| Compound | Symmetry | Method | Result |
|---|---|---|---|
| BaVSi2O7 | Cmcm | r2SCAN+U | √⟨u²⟩ per Cartesian component for Ba at 298 K 0.079 angstrom; √⟨u²⟩ per Cartesian component for V at 298 K 0.069 angstrom; √⟨u²⟩ per Cartesian component for Si at 298 K 0.066 angstrom; √⟨u²⟩ per Cartesian component for O at 298 K 0.094 angstrom |
| orthorhombic Ca3Sn2O7 | Cmc21 | r2SCAN meta-GGA | √⟨u²⟩ per Cartesian component for Ca at 298 K 0.081 angstrom; √⟨u²⟩ per Cartesian component for Sn at 298 K 0.057 angstrom; √⟨u²⟩ per Cartesian component for O at 298 K 0.084 angstrom |
| tetragonal BaFe2As2 (barium iron arsenide) | I4/mmm | r2SCAN meta-GGA | √⟨u²⟩ per Cartesian component for Ba at 298 K 0.105 angstrom; √⟨u²⟩ per Cartesian component for Fe at 298 K 0.091 angstrom; √⟨u²⟩ per Cartesian component for As at 298 K 0.089 angstrom |
| tetragonal Tc5Si3 | I4/mcm | r2SCAN meta-GGA | √⟨u²⟩ per Cartesian component for Tc at 298 K 0.064 angstrom; √⟨u²⟩ per Cartesian component for Si at 298 K 0.073 angstrom |
| Co(CH4N2S)2(SCN)2 | P-1 | r2SCAN+rVV10 | √⟨u²⟩ per Cartesian component for Co at 298 K 0.134 angstrom; √⟨u²⟩ per Cartesian component for C at 298 K 0.135 angstrom; √⟨u²⟩ per Cartesian component for N at 298 K 0.160 angstrom; √⟨u²⟩ per Cartesian component for H at 298 K 0.220 angstrom; √⟨u²⟩ per Cartesian component for S at 298 K 0.152 angstrom |
| cubic USb (uranium monoantimonide) | Pm-3m | r2SCAN+rVV10 | √⟨u²⟩ per Cartesian component for U at 298 K 0.086 angstrom; √⟨u²⟩ per Cartesian component for Sb at 298 K 0.083 angstrom |
| cubic Be3Mn4Ge3O12S | P-43n | r2SCAN+U | √⟨u²⟩ per Cartesian component for Be at 298 K 0.082 angstrom; √⟨u²⟩ per Cartesian component for Mn at 298 K 0.088 angstrom; √⟨u²⟩ per Cartesian component for Ge at 298 K 0.071 angstrom; √⟨u²⟩ per Cartesian component for O at 298 K 0.091 angstrom; √⟨u²⟩ per Cartesian component for S at 298 K 0.092 angstrom |
| BiCoSeO6 | P-31c | r2SCAN+U | √⟨u²⟩ per Cartesian component for Bi at 298 K 0.076 angstrom; √⟨u²⟩ per Cartesian component for Co at 298 K 0.057 angstrom; √⟨u²⟩ per Cartesian component for Se at 298 K 0.056 angstrom; √⟨u²⟩ per Cartesian component for O at 298 K 0.079 angstrom |